orthorhombic magnesium cobalt ruthenium germanide (Mg2CoRuGe2) (space group Ibam, #72) by r2SCAN meta-GGA => Vzz(Mg) -1.13 ×10²¹ V/m², Mg quadrupolar asymmetry parameter ηQ 0.14, absolute value of eQV_zz/h at the magnesium nucleus 5.46 MHz, max. NQR freq. (Mg) 1.63 MHz, Vzz(Co) 2.42 ×10²¹ V/m², Co quadrupolar asymmetry parameter ηQ 0.09
orthorhombic La-Pt-In compound La7Pt2In2 (space group Imm2, #44) by r2SCAN meta-GGA => atomic volume 32 Å^3/atom
triclinic AlPNCl5 (space group P-1, #2) by r2SCAN+rVV10 => m*_DOS (electrons) 8.1 m₀, Nc at 300 K 5.8e+20 cm^-3, energy distance from the lowest conduction band to the next 0.08 eV, hole eff. mass 4.2 m₀, density of states effective mass of holes 6.6 m₀, effective density of states at the valence band edge at 300 K 4.2e+20 cm^-3
AuCr2S4 (space group Fd-3m) by r2SCAN meta-GGA => perceptual lightness L* 65, CIELAB a* -2, CIELAB b* (+ yellow, − blue) -2, CIE 1976 a,b chroma 2
monoclinic lithium strontium gallium phosphide (LiSrGaP2) (space group C2/m, #12) by r2SCAN shifted to the HSE06 gap => n (λ = 589 nm, E at 11° to a) 3.13, refractive index along the b axis at 589 nm 3.21, refractive index (589 nm, 23° from c) 3.48
triclinic C8H18Br4Si2 (space group P-1, #2) by r2SCAN+rVV10 => Pugh ratio (K/G) 2.14, vl 2.74 km s⁻¹, shear sound velocity 1.47 km s⁻¹, average sound speed v_avg 1.64 km s⁻¹, Debye temperature (ΘD) 213 K, κph,min 0.60 W/mK
Sc4O3N (space group Pm-3m) by r2SCAN meta-GGA => number of electrons in occupied 3d states per Sc atom 1.6, occupied Sc 3d band center relative to the Fermi level -4.18 eV, number of electrons in occupied 2p states per O atom 5.0, occupied O 2p band center relative to the Fermi level -7.32 eV, number of electrons in occupied 2p states per N atom 4.3, occupied N 2p band center relative to the Fermi level -4.87 eV
monoclinic HgHI (space group C2, #5) by r2SCAN+rVV10 shifted to the HSE06 gap => static refractive index n(0) 2.34, clamped-ion dielectric permittivity ε(∞) 5.46, RI at 589 nm 2.59, Δn (long-wavelength limit) 0.369, refractive-index anisotropy at 589 nm 0.582, V-number 5.5
monoclinic ordered Mg0.5Cd0.5Te0.75Se0.25 (space group C2, #5) by r2SCAN+rVV10 => effective hole mass along a direction tilted 20° from the normal to the a–b plane 0.44 m₀, b-axis hole mass mh,b 0.84 m₀, mh at 20° to [100] 2.0 m₀
tetragonal calcium palladium silicide (Ca2PdSi2) (space group P4/mbm, #127) by r2SCAN meta-GGA => interband part of Im ε(ω) at a photon energy of 3 eV 9.5, interband part of Im ε(ω) at a photon energy of 5 eV 7.7
PdPtSb6 (space group C2/m) by r2SCAN+rVV10 => formation energy per atom -0.3 eV/atom
Ni2Ge (space group P4/nmm) by r2SCAN meta-GGA => small-sphere absorption in water over the 400–700 nm range 19 μm²/μm³, small-sphere absorption in water over the 700–1350 nm range 4.3 μm²/μm³
tetragonal Sr-Au-Al-Sn compound Sr2Au4AlSn3 (space group P-4m2, #115) by r2SCAN meta-GGA => reflectivity at 450 nm 49 %, reflectivity at 550 nm 57 %, reflectivity at 633 nm 56 %, reflectivity at 650 nm 56 %
tetragonal Y-Fe-In compound Y12Fe3In2 (space group I4/mmm, #139) by r2SCAN meta-GGA => magnetic moment 0.0 μB per atom
monoclinic Ir-Ga compound Ir2Ga5 (space group C2/c, #15) by r2SCAN meta-GGA => wavelength of the reflectance dip 520 nm, reflectance at the dip minimum 48 %
orthorhombic La2(CN2)NBr (space group Cmmm, #65) by r2SCAN shifted to the HSE06 gap => static refractive index n(0) 2.20, clamped-ion dielectric permittivity ε(∞) 4.82, RI at 589 nm 2.28, Δn (long-wavelength limit) 0.120, refractive-index anisotropy at 589 nm 0.126, V-number 19
tetragonal CuCmOS (space group P4/nmm, #129) by r2SCAN meta-GGA => effective mass of holes in the a–b plane 0.98 m₀, hole effective mass along the c axis 7.0 m₀
monoclinic Y6Sb2As3Te (space group C2/m, #12) by r2SCAN+rVV10 => ρ × λ (worst axis) 42.6 ×10⁻¹⁶ Ω m²
orthorhombic lanthanum tin silicide (La5Sn2Si) (space group Pbam, #55) by r2SCAN meta-GGA => Vzz(Sn) 4.45 ×10²¹ V/m², Sn quadrupolar asymmetry parameter ηQ 0.64, Vzz(Si) 2.90 ×10²¹ V/m², Si quadrupolar asymmetry parameter ηQ 0.24
hexagonal lanthanum zinc aluminum germanide (La3ZnAl3Ge2) (space group P-62m, #189) by r2SCAN meta-GGA => PDOS(EF) of lanthanum 5d orbitals per eV per atom of La 0.48, PDOS(EF) of lanthanum 4f orbitals per eV per atom of La 0.050, PDOS(EF) of zinc 3d orbitals per eV per atom of Zn 0.019, PDOS(EF) of aluminum 3p orbitals per eV per atom of Al 0.18, PDOS(EF) of germanium 4s orbitals per eV per atom of Ge 0.005, PDOS(EF) of germanium 4p orbitals per eV per atom of Ge 0.22
CaLa2Mg6 (space group P6/mmm) by r2SCAN meta-GGA => plasma frequency 3.52 eV, RMS Fermi velocity 4.40 ×10⁵ m/s, interconnect figure of merit ρλ 18.5 ×10⁻¹⁶ Ω m², ωp,min 3.07 eV, Drude plasma energy (maximum over directions) 4.29 eV, ρ × λ (best axis) 12.4 ×10⁻¹⁶ Ω m²
monoclinic NaIn(AsO4)F (space group C2/c, #15) by r2SCAN meta-GGA => Vzz(Na) 1.68 ×10²¹ V/m², Na quadrupolar asymmetry parameter ηQ 0.34, absolute value of eQV_zz/h at the sodium nucleus 4.23 MHz, max. NQR freq. (Na) 2.16 MHz, Vzz(In) 7.93 ×10²¹ V/m², In quadrupolar asymmetry parameter ηQ 0.29
triclinic thallium mercury plutonium bromide (TlHg2PuBr8) (space group P-1, #2) by r2SCAN+rVV10 => effective density of states at the valence band edge at 300 K 1.8e+21 cm^-3, ΔE to next VB (same spin) 0.17 eV, splitting between the highest spin-up and highest spin-down valence states 1.20 eV
hexagonal C4H12Cl4FeP (space group P63mc, #186) by r2SCAN+rVV10 => distance between the nearest carbon and hydrogen atoms 1.09 angstrom, distance between the nearest carbon and phosphorus atoms 1.79 angstrom, distance between the nearest iron and chlorine atoms 2.20 angstrom